{"compound": "V_O + 2 H near the amorphous SiO2/amorphous InGaZnO4 interface, model 2", "system": "d_int = 1.3 Å (in a-InGaZnO4, from interface #2)", "method": "r2SCAN meta-GGA", "remark": "one site in one model; the passivant doesn't stay bonded at the defect; this method missed its lab check", "O-H bond length (charge state +4) [Å]": 0.997, "harmonic O-H stretch wavenumber (charge state +4) [cm-1]": 3096, "anharmonic O-H stretch wavenumber (charge state +4) [cm-1]": 2708, "harmonic O-D stretch wavenumber (charge state +4) [cm-1]": 2254, "anharmonic O-D stretch wavenumber (charge state +4) [cm-1]": 2054}
{"compound": "Sn_In-H complex near the amorphous Al2O3/bixbyite In2O3(001) interface", "system": "0.9 Å away from interface 1, within the bixbyite In2O3", "method": "r2SCAN meta-GGA", "remark": "one site in one model; this method missed its lab check", "O-H bond length (charge state +2) [Å]": 1.035, "harmonic O-H stretch wavenumber (charge state +2) [cm-1]": 2397, "anharmonic O-H stretch wavenumber (charge state +2) [cm-1]": 1857, "harmonic O-D stretch wavenumber (charge state +2) [cm-1]": 1745, "anharmonic O-D stretch wavenumber (charge state +2) [cm-1]": 1436}